We ran r²SCAN on an In atom (bonded to 6 O; 3.66 Å from the defect) at an O vacancy holding one H (charge +1; as H on metal; the missing O was bonded to 2 In and 2 Zn; nearest metals Zn at 1.9 Å, In at 2.1 Å, In at 2.3 Å, Zn at 2.9 Å and Zn at 3.5 Å) in amorphous indium zinc oxide with an atomic In:Zn ratio of 1:2 (remark: such values missed their lab check, which had only other elements; a learned potential made the glass) and found that its QCC C_Q for In-115 is 279 MHz and its electric-field-gradient (EFG) asymmetry η is 0.43.

When an In atom (bonded to 6 O at 2.11 to 2.29 Å) in amorphous In-Ga-Zn oxide (In:Ga:Zn = 1:2:1) (defect-free, quenched sample 2) is calculated with r2SCAN with semicore states (remark: such values missed their lab check, which had only other elements; a learned potential made the glass), the QCC C_Q for In-115 is 217 MHz.

We ran r²SCAN on an In atom (with a share of the trapped electrons; neighbours O at 2.10, 2.12, 2.21, 2.30 and 2.40 Å; nearest metal In at 2.80 Å; 2.69 Å from the defect) at interstitial H (charge -1; as a hydroxyl; nearest metals In at 2.7 Å, In at 2.7 Å, In at 2.7 Å, In at 2.8 Å and In at 2.9 Å) in amorphous indium gallium oxide with an atomic In:Ga ratio of 3:1 (remark: such values missed their lab check, which had only other elements; a learned potential made the glass; it may ionize in a larger cell; metals trap two of the electrons, and in HSE06 such forms are almost never as stable as charge +1; the sign means little, as η is near 1) and found that its QCC C_Q for In-115 is 237 MHz and its electric-field-gradient (EFG) asymmetry η is 0.87.

When an In atom (bonded to 5 O; to 4 O without the defect; 2.75 Å from the defect) at interstitial H (charge -1; as a hydroxyl; nearest metals Zn at 2.7 Å, In at 2.8 Å, Ga at 2.8 Å, In at 3.0 Å and Zn at 3.1 Å) in low-density non-crystalline InGaZnO4 (mass density 5.24 g/cm³) is calculated with LAK on r2SCAN geometries (remark: such values missed their lab check, which had only other elements; a learned potential made the glass; metals trap two of the electrons, and in HSE06 such forms are almost never as stable as charge +1; includes a lasting rearrangement of the glass), the QCC C_Q for In-115 is -137 MHz.

We ran LAK on r2SCAN geometries on an In atom (bonded to 5 O; 3.82 Å from the defect) at interstitial H (charge -1; as a hydroxyl; nearest metals Zn at 2.4 Å, Ga at 2.5 Å, Ga at 2.6 Å, In at 2.8 Å and Ga at 2.8 Å) in amorphous In-Ga-Zn oxide (In:Ga:Zn = 2:1:2) (remark: such values missed their lab check, which had only other elements; a learned potential made the glass; the structure isn't a minimum in HSE06; it may ionize in a larger cell; metals trap two of the electrons, and in HSE06 such forms are almost never as stable as charge +1; includes a lasting rearrangement of the glass) and found that its QCC C_Q for In-115 is 103 MHz.

When an In atom (neighbours O at 2.04, 2.09, 2.14 and 2.17 Å; nearest metal Zn at 3.25 Å; 2.22 Å from the defect) at an O vacancy (charge +2; the missing O was bonded to 2 In and 1 Ga; nearest metals In at 2.2 Å, Ga at 2.7 Å, Zn at 2.7 Å, In at 2.7 Å and Zn at 3.0 Å) in amorphous In-Ga-Zn oxide (In:Ga:Zn = 2:1:1) is calculated with r²SCAN (remark: such values missed their lab check, which had only other elements; a learned potential made the glass), the QCC C_Q for In-115 is 239 MHz and the electric-field-gradient (EFG) asymmetry η is 0.72.

When an In atom (bonded to 6 O; to 5 O without the defect; 3.90 Å from the defect) at an O vacancy (charge 0; the missing O was bonded to 1 In and 3 Zn; nearest metals Zn at 1.8 Å, Zn at 1.8 Å, Zn at 1.8 Å, In at 2.2 Å and Zn at 3.1 Å) in amorphous indium zinc oxide with an atomic In:Zn ratio of 1:3 is calculated with r²SCAN (remark: such values missed their lab check, which had only other elements; a learned potential made the glass; includes a lasting rearrangement of the glass), the QCC C_Q for In-115 is -226 MHz and the electric-field-gradient (EFG) asymmetry η is 0.79.

We ran HSE06 on r2SCAN geometries on an In atom (bonded to 5 O; 3.93 Å from the defect) at interstitial H (charge +1; as a hydroxyl; nearest metals Zn at 2.4 Å, Zn at 2.6 Å, In at 2.6 Å, In at 2.8 Å and In at 3.0 Å) in amorphous indium zinc oxide with an atomic In:Zn ratio of 1:1 (remark: such values missed their lab check, which had only other elements; a learned potential made the glass) and found that its QCC C_Q for In-115 is -440 MHz.